{"formula": "ordered NaSn0.5Ge0.5I3", "sg": "#146", "xc": "PET-MAD-S 1.6 (machine-learned potential)", "elastic stiffness c44 [GPa]": 5.98, "Poisson's ratio νH in the Hill approximation": 0.184, "polycrystalline longitudinal elastic wave velocity vl [km/s]": 1.737, "polycrystalline transverse sound velocity [km/s]": 1.081, "Debye temperature ΘD from the average sound velocity [K]": 103.7}
{"formula": "Zn3Te2Cl2", "sg": "I213", "xc": "PBEsol+D3", "average electron effective mass [m0]": 0.49}